HfO₂ (space group Pca2₁), Ta–Sr complex (Ta_Hf–Sr_Hf), charge -2, spin 1/2, about C1 symmetry, nucleus: Hf with 7 O at 2.04 to 2.26 Å, 3.46 Å from the atom with the most spin | HSE06 (remark: hardly checked against measurements for such a metal; the electron may be partly the host's own; the isotropic part lacks core polarization) | A_iso(¹⁷⁷Hf) 10.4 MHz | ¹⁷⁷Hf anisotropic hyperfine parameter b (A∥ = a + 2b) 0.36 MHz
ordered Hf₀.₅Zr₀.₅O₂ (space group Pc), H–W complex (Hᵢ–W_Hf), polar orthorhombic phase, Hf and Zr in alternate (001) planes, charge 0, spin 1/2, about C1 symmetry, nucleus: Hf with 7 O at 2.04 to 2.28 Å, 3.82 Å from the atom with the most spin | HSE06 (remark: hardly checked against measurements for such a metal; the isotropic part lacks core polarization) | A_iso(¹⁷⁷Hf) 6.54 MHz | ¹⁷⁷Hf anisotropic hyperfine parameter b (A∥ = a + 2b) 0.46 MHz